Calculated properties

compound  case  method  remark  initial-state Bader charge of Hf (no core hole) [e]  final-state Bader charge of Hf, including the core-hole charge [e]
am-HfO2 with a surface OH concentration of 6.7 per nm²  surface Hf atom (bonded to 6 O, and to Cl of the adsorbate; 1.4 Å below the adsorbate-free surface's top heavy atom) beside reacted MoOCl4 (split into Cl3MoO (on O) and Cl (on Hf)), surface coverage 0.84 nm⁻²  r2SCAN on r2SCAN+rVV10 geometries  one small patch, and a learned potential made the glass; other products may be lower  2.65  2.77